First-principles data

1. MgPd₂Cu [No. 225], (110) facet, 10.7 Å thick film: DFT (LDA) (remark: doubtful) electronic density of states near the Fermi level (within about 0.2 eV) 0.270 states/eV per atom
2. La₂CoPt₃Ge₄ [No. 21], Rh-on-Pt substitution (4-fold site), 1 of 9 replaced: DFT-PBEsol a-axis lattice constant 6.054 angstrom, unit-cell parameter b 6.066 angstrom, unit cell dimension c 10.05 angstrom, ⟨d⟩ from the doped site to its 4 NNs 2.438 angstrom, change in cell volume per atom -0.448 %
3. TiCl₂ [No. 42], free-standing 2D crystal, 3-layer slab: MS1 ionization potential (IP) 4.2 eV
4. TiTa₆W [No. 200], Hf-on-Ti substitution, 1 of 4 replaced: rMS-RPBEl electronic density of states near the Fermi level (within about 0.4 eV) 1.000 states/eV per atom
5. β-As₂Te₃ [No. 166], Cd-on-As substitution, 1 of 14 replaced: mBEEF (remark: doubtful: it includes the strain energy of another functional's geometry) substitutional energy -0.4 eV
6. HgZn₄S₂Te₃ [No. 160], neutral S vacancy defect (site 1 of 2), 40-atom supercell, referenced to the pure elements: r2SCAN+D4 formation enthalpy 4.0 eV
7. SrCa₂As₂ [No. 164], Lu-on-Ca substitution, 1 of 12 replaced: r2SCAN+D3(BJ)-ATM calculated width of the largest electronic gap close to EF 1.910 eV, calculated electronic gap between occupied and empty levels 0.000 eV
8. Y₃NiIn₅ [No. 189], (101̄0) facet, 6.4 Å thick film: hybrid DFT (HSE06) WF 3.8 eV
9. NbIrB₃ [No. 63], (001) facet, 4.7 Å thick film: DFT-PBEsol WF 5.2 eV
10. SrCu₃O₄ [No. 123]: hybrid DFT (HSE06) electronic density of states near the Fermi level (within about 0.4 eV) 0.012 states/eV per atom, largest local spin magnetic moment μ_spin 0.758 μ_B
11. WTi₂VO₈ [No. 65]: DFT-PBEsol (remark: not the ground state) longitudinal acoustic velocity (polycrystalline average) 7.741 km/s, vt (polycrystal) 4.135 km/s, elastic Debye temperature θD 628.1 K
12. Tl₄ZrTe₄ [No. 12]: hybrid DFT (HSE06) closest atom–atom distance 2.907 angstrom